First-principles data

* rutile germanium dioxide (space group No. 136), (101) surface, d_slab = 9.7 Å: HSE06@PBE calculated E_g 3.48 eV [observed: bulk GeO2 (rutile, P42/mnm): band gap = 4.68 eV]